{"formula": "MnGe (manganese monogermanide)", "sg": "P6/mmm", "case": "↑↓↑↓ spin stacking of (0001) planes", "xc": "HSE12s", "net magnetic moment [μB/atom]": 0.00, "experiment": "MnGe (B20, P213): saturation moment per atom = 0.95 μB (in a saturating field, 5 K, approximate; field-induced technical saturation above about 13 T, helimagnet, magnetization curves)"}
{"formula": "CoPt₆Sn", "sg": "P4/mmm", "case": "biaxial ε∥ = -1%, (001) plane", "xc": "r²SCAN", "net magnetic moment [μB/atom]": 0.47}
{"formula": "PuGe", "sg": "Pnma", "xc": "PBEsol", "net magnetic moment [μB/atom]": 2.91}
{"formula": "CoAg₃", "sg": "Pm3̄m", "xc": "AM05", "remark": "doubtful", "net magnetic moment [μB/atom]": 0.33}
{"formula": "scheelite-type samarium orthoarsenate", "xc": "HSE12", "net magnetic moment [μB/atom]": 0.83}
{"formula": "CoRh₂Al₂", "sg": "I4/mmm", "xc": "PBEsol", "net magnetic moment [μB/atom]": 0.46}
{"formula": "RhCo4Ga5", "sg": "P4/mmm", "case": "+1% uniaxial strain along [001]", "xc": "r²SCAN", "net magnetic moment [μB/atom]": 0.19}
{"formula": "FeRhPd", "sg": "P4/nmm", "xc": "LDA", "net magnetic moment [μB/atom]": 0.99}
{"formula": "V₂CrRh₅", "sg": "Cm", "xc": "OFR2", "remark": "doubtful", "net magnetic moment [μB/atom]": 0.14}
{"formula": "Mn2S3", "sg": "R-3c", "case": "-0.5% biaxial strain in the (0001) plane", "xc": "HSE06", "net magnetic moment [μB/atom]": 0.00}
{"formula": "LaMn₃O₄", "sg": "Pm3̄n", "xc": "HSE06", "net magnetic moment [μB/atom]": 1.75}
{"formula": "CoRuAs", "sg": "F4̄3m", "xc": "rSCAN", "remark": "doubtful", "net magnetic moment [μB/atom]": 0.22}